Simulation summary

We ran r²SCAN+rVV10 on a surface Ru atom (bonded to 9 Ru, and to O and Ru of the adsorbate; 0.1 Å above the adsorbate-free surface's top heavy atom) beside the adsorbed product of the step RuO4 → RuO3* + O* on adsorbate-free Ru (0001) facet (coverage 0.99 × 10¹⁴ cm⁻²) (remark: the product may have lower forms) and found that its length of the shortest ruthenium–ruthenium bond is 2.61 Å, its longest Ru-Ru bond distance is 2.84 Å, its interatomic distance of the Ru-O bond (substrate to adsorbate) is 1.98 Å and its Ru–Ru(adsorbate) bond length is 2.54 Å.